Calculations on Nb5Ga2Al (space group I4/mcm, no. 140) with r²SCAN yield a small-sphere absorption in water over the 400–700 nm range of 12 μm²/μm³ and a small-sphere absorption in water over the 700–1350 nm range of 4.8 μm²/μm³. With r²SCAN+rVV10, we obtain for C12H22F3OP (space group Cc, no. 9) a 2p orbital population per O atom (occupied states) of 4.7, a centroid of the occupied O 2p PDOS (E_VBM = 0) of -2.69 eV, a 2p orbital population per F atom (occupied states) of 5.1 and a centroid of the occupied F 2p PDOS (E_VBM = 0) of -6.41 eV.